{"compound": "K₂HgTe", "space_group": "Fm3̄m, no. 225", "method": "r2SCAN meta-GGA", "calculated minimum vertical band gap [eV]": 2.182}
{"compound": "titanium monosilicide", "space_group": "P6₃/mmc, no. 194", "method": "r2SCAN meta-GGA", "remark": "without LO-TO splitting", "highest Γ-point phonon frequency [1/cm]": 439}
{"compound": "TlInSeCl₆", "space_group": "I4̄, no. 82", "method": "r2SCAN meta-GGA", "remark": "without LO-TO splitting", "highest Γ-point phonon frequency [1/cm]": 290}
{"compound": "Ta₄AuC₂P", "space_group": "P6̄m2, no. 187", "method": "OFR2", "volume per atom [A^3/atom]": 14.0}
{"compound": "CdBe₃Te₄", "space_group": "Pmm2, no. 25", "method": "PET-OMat-S (machine-learned potential)", "frequency of the lowest Γ-point optical mode (negative values denote imaginary frequencies) [1/cm]": 46.89}
{"compound": "RaCaSe₂", "space_group": "R3̄m, no. 166", "method": "SOGGA", "frequency of the lowest Γ-point optical mode (negative values denote imaginary frequencies) [1/cm]": 81.65}
{"compound": "AlBP₂", "space_group": "R3m, no. 160", "system": "at 8 GPa", "method": "DFT (PBEsol)", "frequency of the lowest Γ-point optical mode (negative values denote imaginary frequencies) [1/cm]": 111.7}
{"compound": "K2Na2SiO4", "space_group": "C2/m", "method": "r²SCAN50", "calculated minimum vertical band gap [eV]": 4.823}
{"compound": "In₃GaP₃Sb", "space_group": "Pmm2, no. 25", "method": "HSE06 hybrid DFT", "effective mass of electrons [m0]": 0.07}
{"compound": "Mg2MnHgTe4", "space_group": "P3m1", "system": "on the lattice of Mg2CdHgTe4", "method": "M11", "net magnetic moment μ [μ_B/atom]": 0.62}
{"compound": "Hf8TeSeS2", "space_group": "Imm2", "method": "SevenNet-l3i5 (machine-learned potential)", "transverse elastic wave velocity in the polycrystal [km/s]": 2.147, "Debye temperature derived from elastic moduli [K]": 258.6}
{"compound": "CoWF₆", "space_group": "R3̄, no. 148", "method": "r2SCAN meta-GGA", "volume per atom [A^3/atom]": 13.1}
{"compound": "ScTa₃Zr₂", "space_group": "P6̄2m, no. 189", "method": "SevenNet-l3i5 (machine-learned potential)", "volume per atom [A^3/atom]": 20.8}
{"compound": "SrPdZn₂", "space_group": "R3m, no. 160", "method": "r2SCAN meta-GGA", "remark": "doubtful", "Drude plasma energy ħω_p along the c axis [eV]": 3.390, "bulk resistivity × MFP, c direction [10⁻¹⁶ Ω m²]": 25.67}
{"compound": "BaAl₂AgSi", "space_group": "I4mm, no. 107", "method": "PET-OMAD-S (machine-learned potential)", "remark": "without LO-TO splitting", "highest Γ-point phonon frequency [1/cm]": 305}
{"compound": "BaNaN", "space_group": "I4mm, no. 107", "method": "HSE06 hybrid DFT", "calculated bandgap energy [eV]": 0.97}